Calculated properties

We ran r2SCAN meta-GGA on gamma-P3N5 and found that its hole mass (along b) is 0.42 m_e, its hole mass (along a) is 3.8 m_e and its hole mass (along c) is 5.0 m_e.